CaMo2O(PO4)2 (Pnma) by r2SCAN+U => band gap pressure coefficient 9.6 meV/GPa, calculated ∂Eg/∂(ln V) -0.84 eV, calculated rate of change of the minimum vertical gap with the natural logarithm of volume -0.84 eV, d(log moment)/d(log volume) 0.05, K 87.3 GPa
CaAl2S4 (Fddd) by r²SCAN => band gap pressure coefficient -43.5 meV/GPa, calculated ∂Eg/∂(ln V) 2.02 eV, calculated rate of change of the minimum vertical gap with the natural logarithm of volume 1.74 eV, K 46.4 GPa
Ag2BiZnF8 (P2/m) by r²SCAN => band gap pressure coefficient -128 meV/GPa, calculated ∂Eg/∂(ln V) 2.22 eV, calculated rate of change of the minimum vertical gap with the natural logarithm of volume 2.33 eV, d(log moment)/d(log volume) 0.09, K 17.3 GPa
As2SO6 (P21212) by r2SCAN+rVV10 => band gap pressure coefficient -37.8 meV/GPa, calculated ∂Eg/∂(ln V) 1.01 eV, calculated rate of change of the minimum vertical gap with the natural logarithm of volume -0.84 eV, K 26.6 GPa
C2H10N2O12S4Zn3 (C2/c) by r2SCAN+rVV10 => band gap pressure coefficient 36.9 meV/GPa, calculated ∂Eg/∂(ln V) -0.97 eV, calculated rate of change of the minimum vertical gap with the natural logarithm of volume -0.83 eV, K 26.2 GPa
Ca2Al2O5 (Fmmm) by r²SCAN => band gap pressure coefficient 20.3 meV/GPa, calculated ∂Eg/∂(ln V) -2.93 eV, calculated rate of change of the minimum vertical gap with the natural logarithm of volume -2.93 eV, K 144 GPa
C12H10N2PtS2 (C2/c) by r2SCAN+rVV10 => band gap pressure coefficient 14.9 meV/GPa, calculated ∂Eg/∂(ln V) -0.17 eV, calculated rate of change of the minimum vertical gap with the natural logarithm of volume -0.17 eV, K 11.5 GPa
BiCu2InSe4 (I-42m) by r2SCAN+rVV10 => band gap pressure coefficient -4.1 meV/GPa, calculated ∂Eg/∂(ln V) 0.25 eV, calculated rate of change of the minimum vertical gap with the natural logarithm of volume -0.50 eV, K 60.5 GPa